[Cu(H2O)6]²⁺ + NH3 = [Cu(NH3)(H2O)4]²⁺ + 2 H2O (aqueous) by PBE0-D3(BJ)/SMD//B3LYP-D4 with 12 explicit outer waters (remark: the same calculation in ωB97M-V/SMD missed its lab check; the method's mean absolute error on like measurements is 2.2 log units) -> log10 of the stability constant at 25 °C 8.5
[Bi(H2O)8]³⁺(aq) + C3H3N2⁻(aq) ⇌ [Bi(C3H4N2)(OH)(H2O)4]²⁺(aq) + 3 H2O, ligand, in any protonation state: pyrazole by PBE0-D3(BJ)/SMD//B3LYP-D4 with no outer waters (remark: the same calculation in ωB97M-V/SMD missed its lab check; the method's mean absolute error on like measurements is 8.8 log units) -> log10 of the stability constant at 25 °C 24.4
aqueous-phase equilibrium with reactants [Cu(C3H4N2)(H2O)2]⁺ + C3H4N2 and products [Cu(C3H4N2)2]⁺ + 2 H2O, ligand, in any protonation state: imidazole by ωB97M-V/SMD//B3LYP-D4 with 12 explicit outer waters (remark: this method missed its lab check; the method's mean absolute error on like measurements is 1.8 log units; a structure keeps a stray imaginary mode) -> log10 of the stability constant at 25 °C 5.5, standard free energy of reaction (ΔG°_r, 25 °C) -31.6 kJ/mol
ligand exchange in water (C2H8N2 + [Ru(C2H8N2)(H2O)4]³⁺ ⇌ [Ru(C2H8N2)2(H2O)2]³⁺ + 2 H2O), ligand, in any protonation state: ethylenediamine by LC-ωPBE-D3(BJ)/SMD//B3LYP-D4 with no outer waters (remark: the same calculation in ωB97M-V/SMD missed its lab check; the method's mean absolute error on like measurements is 8.8 log units) -> log10 of the stability constant at 25 °C 25.7
reaction of [Cu(H2O)6]²⁺ with NO2⁻ in water to give [Cu(NO2)(H2O)5]⁺ and H2O, ligand, in any protonation state: nitrite by r2SCAN-D4/SMD//B3LYP-D4 with no outer waters (remark: the same calculation in ωB97M-V/SMD missed its lab check; the method's mean absolute error on like measurements is 8.8 log units) -> log10 of the stability constant at 25 °C 11.1
displacement of 2 H2O from [Ni(H2O)6]²⁺(aq) by C9H6NO⁻(aq) to form [Ni(C9H6NO)(H2O)4]⁺(aq), ligand, in any protonation state: 8-hydroxyquinolinate by LC-ωPBE-D3(BJ)/SMD//B3LYP-D4 with no outer waters (remark: the same calculation in ωB97M-V/SMD missed its lab check; the method's mean absolute error on like measurements is 8.8 log units) -> log10 of the stability constant at 25 °C 20.4
aqueous-phase equilibrium with reactants [Ag(H2O)5]⁺ + C3H4N2 and products [Ag(C3H4N2)(H2O)3]⁺ + 2 H2O, ligand, in any protonation state: pyrazole by PBE0-D3(BJ)/SMD//B3LYP-D4 with no outer waters (remark: the same calculation in ωB97M-V/SMD missed its lab check; the method's mean absolute error on like measurements is 8.8 log units; a structure keeps a stray imaginary mode) -> log10 of the stability constant at 25 °C 4.0
the aqueous equilibrium [Cr(NH3)2(H2O)4]³⁺ + NH3 ⇌ [Cr(NH3)3(H2O)3]³⁺ + H2O by r2SCAN-D4/SMD//B3LYP-D4 with no outer waters (remark: the same calculation in ωB97M-V/SMD missed its lab check; the method's mean absolute error on like measurements is 8.8 log units) -> log10 of the stability constant at 25 °C 7.1
the aqueous equilibrium [Ru(H2O)6]³⁺ + C6H8N3O2⁻ ⇌ [Ru(C6H8N3O2)(H2O)3]²⁺ + 3 H2O, ligand, in any protonation state: L-histidinate by ωB97M-V/C-PCM//B3LYP-D4 with no outer waters (remark: the same calculation in ωB97M-V/SMD missed its lab check) -> log10 of the stability constant at 25 °C 55.5
the aqueous equilibrium [Cr(H2O)6]³⁺ + C2H2N3⁻ ⇌ [Cr(C2H3N3)(OH)(H2O)4]²⁺ + H2O, ligand, in any protonation state: 1,2,4-triazole by PBE0-D3(BJ)/SMD//B3LYP-D4 with 12 explicit outer waters (remark: the same calculation in ωB97M-V/SMD missed its lab check; the method's mean absolute error on like measurements is 2.2 log units) -> log10 of the stability constant at 25 °C 8.1
aqueous complexation reaction [Fe(H2O)6]3+ + C2H4N4 = [Fe(C2H5N4)(OH)(H2O)4]3+ + H2O, ligand, in any protonation state: 3-amino-1,2,4-triazole by LC-ωPBE-D3(BJ)/SMD//B3LYP-D4 with no outer waters (remark: the same calculation in ωB97M-V/SMD missed its lab check; the method's mean absolute error on like measurements is 8.8 log units) -> log10 of the stability constant at 25 °C 7.9
reaction of [Ce(HO2)(H2O)6]²⁺ with HO2⁻ in water to give [Ce(HO2)2(H2O)5]⁺ and H2O, ligand, in any protonation state: peroxide by PBE0-D3(BJ)/SMD//B3LYP-D4 with no outer waters (remark: the same calculation in ωB97M-V/SMD missed its lab check; the method's mean absolute error on like measurements is 8.8 log units) -> log10 of the stability constant at 25 °C 10.4
[Fe(H2O)6]^3+ + C4H4O4^2- = [Fe(C4H5O4)(OH)(H2O)4]^+ + H2O (aqueous), ligand, in any protonation state: succinate by ωB97M-V/SMD//B3LYP-D4 with 12 explicit outer waters (remark: this method missed its lab check; the method's mean absolute error on like measurements is 1.8 log units) -> log10 of the stability constant at 25 °C 5.4, standard free energy of reaction (ΔG°_r, 25 °C) -31.1 kJ/mol
the aqueous equilibrium [InF4(H2O)2]⁻ + F⁻ ⇌ [InF5(H2O)]²⁻ + H2O by r2SCAN-D4/SMD//B3LYP-D4 with no outer waters (remark: the same calculation in ωB97M-V/SMD missed its lab check; the method's mean absolute error on like measurements is 8.8 log units) -> log10 of the stability constant at 25 °C 11.4
solution-phase binding step Cl⁻ + [PtCl3(H2O)]⁻ ⇄ [PtCl4]²⁻ + H2O (solvent: water) by PBE0-D3(BJ)/SMD//B3LYP-D4 with no outer waters (remark: the same calculation in ωB97M-V/SMD missed its lab check; the method's mean absolute error on like measurements is 8.8 log units) -> log10 of the stability constant at 25 °C 7.1
the aqueous equilibrium [Hg(NH3)3(H2O)2]²⁺ + NH3 ⇌ [Hg(NH3)4]²⁺ + 2 H2O by ωB97M-V/SMD//B3LYP-D4 with no outer waters (remark: this method missed its lab check; the method's mean absolute error on like measurements is 8.1 log units) -> log10 of the stability constant at 25 °C 4.8, standard free energy of reaction (ΔG°_r, 25 °C) -27.1 kJ/mol